Simulation summary

PBEsol on rescaled r²SCAN geometries gives the Ti_Ru-B_i pair in Ru (space group P63/mmc) (96-site supercell, pair separation 2.12 Å, 2 common host neighbors, B coordinated by 5 Ru) (remark: not checked against measurements) a binding energy (positive if they attract) of 0.173 eV.